Calculated properties

| crystal | case | functional | remark | thermochemical threshold energy at 0 K [eV] |
|---|---|---|---|---|
| gas-phase dissociative ionization e⁻ + PH2(NEt2) → PH(NEt2) + H⁺ + 2 e⁻ | - | ωB97M-V//ωB97X-D3(BJ) | not checked against measurements | 16.56 |
| gas-phase dissociative ionization e⁻ + InCl2(OSiMe3) → InCl2 + OSiMe3⁺ (rearranged) + 2 e⁻ | - | B2GP-PLYP-D3(BJ)//ωB97X-D3(BJ) | not checked against measurements | 9.69 |
| the gas-phase dissociative ionization e⁻ + Ge2H4 → GeH2⁺ (as loosely held pieces) + GeH2 + 2 e⁻ | parent molecule: digermene | ωB97M-V//ωB97X-D3(BJ) | not checked against measurements; unsure, as CCSD(T) disagrees | 10.27 |
| HfH$_{3}$ + Cl⁺ + 2e⁻ channel in the electron ionization of gas-phase HfH$_{3}$Cl | - | PBE0-D3(BJ)//ωB97X-D3(BJ) | not checked against measurements | 18.51 |
| gas-phase ion-pair formation e⁻ + AlH(OMe) → AlH⁺ + OCH3⁻ + e⁻ | - | PBE0-D3(BJ)//ωB97X-D3(BJ) | not checked against measurements | 10.13 |
| H⁻ + WH$_{2}$⁺ (rearranged) ion-pair channel of gas-phase WH$_{3}$ under electron impact | - | B2GP-PLYP-D3(BJ)//ωB97X-D3(BJ) | not checked against measurements | 10.62 |
| reaction SiH$_{3}$O(g) + e⁻ → Si(O)H$_{2}$⁺(g) + H⁻(g) + e⁻ | parent molecule: siloxy radical | ωB97M-V//ωB97X-D3(BJ) | not checked against measurements | 10.95 |
| gas-phase dissociative ionization e⁻ + InBr3(NCMe) → InBr2(NCMe)⁺ + Br + 2 e⁻ | NCMe: acetonitrile | r²SCAN-D4//ωB97X-D3(BJ) | not checked against measurements | 9.97 |
| SnCl + I⁺ + 2e⁻ channel in the electron ionization of gas-phase SnClI | - | ωB97M-V//ωB97X-D3(BJ) | not checked against measurements | 12.91 |
| gas-phase dissociative electron attachment e⁻ + Mo(MeCp)(CO)2(NO) → Mo(MeCp)(CO)(NO)⁻ + CO | - | r²SCAN-D4//ωB97X-D3(BJ) | not checked against measurements | 0.93 |
| gas-phase dissociative electron attachment e⁻ + SnCl2(OMe) → SnCl2 + OCH3⁻ | - | r²SCAN-D4//ωB97X-D3(BJ) | not checked against measurements | -0.07 |
| electron-induced heterolysis Te(NH$_{2}$)$_{2}$ → Te(NH$_{2}$)⁺ + NH$_{2}$⁻ in the gas phase | - | ωB97M-V//ωB97X-D3(BJ) | not checked against measurements; a ground state's spin is unsure | 9.77 |